{"compound": "δ-MoN", "space_group": "No. 186", "system": "+2% biaxial strain in the (0001) plane, other dimensions held", "method": "PBEsol", "DOS within ~0.4 eV of EF [states/eV per atom]": 0.397, "energy relative to the unstrained structure [meV/atom]": 17.28, "average of the two in-plane principal stresses (tension taken as positive) [GPa]": 14.22}